Calculated properties

Within DFT (r2SCAN), B20 AuBe is found to have a lightness (L*) of 83, an a* of 3, a b* of 13 and a C* of 13. orthorhombic Ta2NiSe5 was studied in r2SCAN+rVV10, where its N_3d(E_F) of Ni in states/(eV·Ni atom) equals 0.26, its N_5d(E_F) of Ta in states/(eV·Ta atom) equals 0.34 and its N_4p(E_F) of Se in states/(eV·Se atom) equals 0.092. Within DFT (r2SCAN), YAl4 (Imma, no. 74) is found to have a N_4d(E_F) of Y in states/(eV·Y atom) of 0.35 and a N_3p(E_F) of Al in states/(eV·Al atom) of 0.18. Within DFT (r2SCAN), Pd15GaBi4 (P4/mmm, no. 123) is found to have a N_4d(E_F) of Pd in states/(eV·Pd atom) of 0.46, a N_4s(E_F) of Ga in states/(eV·Ga atom) of 0.047, a N_4p(E_F) of Ga in states/(eV·Ga atom) of 0.18, a N_6s(E_F) of Bi in states/(eV·Bi atom) of 0.054 and a N_6p(E_F) of Bi in states/(eV·Bi atom) of 0.87. Sm4Ge3S12 (R3c, no. 161) was studied in DFT (r2SCAN) (remark: 4f levels left out), where its pressure coefficient of the band gap dE_g/dP equals -9.3 meV/GPa, its theoretical V(dE_g/dV) equals 0.53 eV, its theoretical direct-gap volume deformation potential a_V equals -0.14 eV and its bulk modulus equals 56.8 GPa. Within DFT (r2SCAN), FeIr8 (I4/mmm, no. 139) is found to have an atomic volume of 14.0 Å³ per atom. ordered LaRh2Ga1.5Al0.5 (P-4m2, no. 115) was studied in DFT (r2SCAN), where its ⟨V_Bader⟩(La) equals 21.2 Å3, its ⟨V_Bader⟩(Rh) equals 22.9 Å3, its ⟨V_Bader⟩(Ga) equals 15.0 Å3 and its ⟨V_Bader⟩(Al) equals 9.1 Å3. TiFeSb (Pnma) was studied in DFT (r2SCAN), where its electric field gradient V_zz at Ti equals -1.01 ×10²¹ V/m², its EFG asymmetry parameter η at the Ti site equals 0.62, its absolute value of eQV_zz/h at the titanium nucleus equals 6.02 MHz, its highest nuclear quadrupole resonance frequency of titanium equals 1.24 MHz, its electric field gradient V_zz at Fe equals 1.33 ×10²¹ V/m² and its EFG asymmetry parameter η at the Fe site equals 0.11. Within DFT (r2SCAN), PbY2NpO8 (Cmmm, no. 65) is found to have an absolute value of the spin moment μ_S at the Np site (SOC included) of 0.94 μB. Ca3Au5 (P-62m, no. 189) was studied in DFT (r2SCAN), where its lightness (L*) equals 79, its a* equals -2, its b* equals 2 and its C* equals 2. KAuThSe3 (Cmcm) was studied in r2SCAN+rVV10, where its E_above_hull equals 7 meV/atom, its cohesive energy per atom equals 4.65 eV/atom, its density ρ equals 7.03 g/cm³ and its SOC-corrected formation energy equals -1.452 eV/atom. C10H24Ga2I6P2 (P-1, no. 2) was studied in r2SCAN+rVV10, where its E_f equals -0.28 eV/atom. AuCu3-type YIn3 (Pm-3m) was studied in DFT (r2SCAN), where its lightness (L*) equals 88, its a* equals 0.00, its b* equals 3 and its C* equals 3. SmCu2In (Fm-3m, no. 225) was studied in DFT (r2SCAN), where its first-neighbor distance r(Cu–In) equals 2.89 angstrom and its first-neighbor distance r(Sm–Cu) equals 2.89 angstrom. Within DFT (r2SCAN), Ba4SrIn5Sn (P-6m2, no. 187) is found to have a lightness (L*) of 78, an a* of 2, a b* of 3 and a C* of 3. Within hybrid DFT (HSE06), ErPd3S4 (Pm-3n, no. 223) (remark: 4f levels left out) is found to have a theoretical band gap of 0.00 eV. Within r2SCAN + spin-orbit coupling, C18H10N4 (C2/c, no. 15) is found to have a SOC-induced valence-band spin splitting of 0.00 meV, a spin-splitting coefficient α_VB of 0.00 eV Å, a SOC-induced conduction-band spin splitting of 0.00 meV and a CB spin-splitting coefficient α of 0.00 eV Å. Within r2SCAN shifted to the HSE06 gap, Mg(HSO4)2 (P21/c, no. 14) is found to have a principal refractive index at 589 nm (axis inclined 8° to c) of 1.53, a n_b(589 nm) of 1.56 and a refractive index (589 nm, nearly ⊥ bc plane) of 1.56. Within DFT (r2SCAN), BaAgSn3 (I4mm, no. 107) is found to have a ⟨V_Bader⟩(Ba) of 29.1 Å3, a ⟨V_Bader⟩(Ag) of 24.9 Å3 and a ⟨V_Bader⟩(Sn) of 30.4 Å3. Within r2SCAN+rVV10, SrPdPtBi2 (P21/m, no. 11) is found to have a first-neighbor distance r(Pd–Bi) of 2.70 angstrom, a first-neighbor distance r(Pt–Bi) of 2.78 angstrom and a first-neighbor distance r(Sr–Pt) of 3.17 angstrom. C10H4ClMnO4S (P-1, no. 2) was studied in r2SCAN+rVV10 shifted to the HSE06 gap, where its principal refractive index at 589 nm (axis inclined 8° to c) equals 1.81, its n (λ = 589 nm, E at 42° to b) equals 1.99 and its principal refractive index at 589 nm (27° from a) equals 2.16. ordered CsCuSe0.5S0.5 (Amm2, no. 38) was studied in r2SCAN+rVV10 shifted to the HSE06 gap, where its theoretical E_onset − E_g equals 0.00 eV, its direct-transition absorption onset at α = 10 × 10⁴ cm⁻¹ equals 2.89 eV, its direct optical absorption coefficient α at λ = 589 nm equals 0.00 per μm and its ideal PCE at 0.5 μm absorber thickness (direct transitions only) equals 10.3 %. Ag3Zn7Al2 (P2/m, no. 10) was studied in DFT (r2SCAN), where its width of the hyperbolic region equals 0.00 eV and its mean interband ε″ (800–2500 nm) equals 72. Mg6Pt2Ag (P-3m1, no. 164) was studied in DFT (r2SCAN), where its width of the hyperbolic region equals 0.00 eV and its mean interband ε″ (800–2500 nm) equals 30. CuGeAsS (R3m) was studied in HSE06 + spin-orbit coupling, where its m_h* in the heaviest direction equals 1.2 m0, its m*_DOS,h equals 0.92 m0 and its effective valence band density of states (300 K) equals 2.2e+19 cm^-3. Within r2SCAN+rVV10, NaBiSn2Br8 (P2/m) is found to have an E_f of -0.95 eV/atom. NiFe3Sn2(PO4)6 (R3, no. 146) was studied in r2SCAN+U, where its E_above_hull equals 86 meV/atom, its density ρ equals 3.92 g/cm³ and its SOC-corrected formation energy equals -2.127 eV/atom. C8H6FKO3 (P21/c, no. 14) was studied in r2SCAN+rVV10 shifted to the HSE06 gap, where its n_b(589 nm) equals 1.62, its principal refractive index at 589 nm (axis inclined 30° to c) equals 1.68 and its principal refractive index at 589 nm (28° from a) equals 1.81. ZrInSn (Cmcm) was studied in DFT (r2SCAN), where its density of states at the Fermi level with spin-orbit coupling equals 0.46 per eV per atom. Within r2SCAN + spin-orbit coupling, CsSi(P2O7)F (P21, no. 4) is found to have a SOC-induced valence-band spin splitting of 0.00 meV and a SOC-induced conduction-band spin splitting of 0.00 meV. Y6TeS12 (R-3, no. 148) was studied in DFT (r2SCAN), where its σ_abs/V for a small spherical nanoparticle in water at λ = 400–700 nm equals 5.4 μm²/μm³ and its σ_abs/V for a small spherical nanoparticle in water at λ = 700–1350 nm equals 6.2 μm²/μm³. Within DFT (r2SCAN), RuCu5Zn6 (Immm, no. 71) is found to have a ⟨V_Bader⟩(Ru) of 16.9 Å3, a ⟨V_Bader⟩(Cu) of 12.6 Å3 and a ⟨V_Bader⟩(Zn) of 12.0 Å3.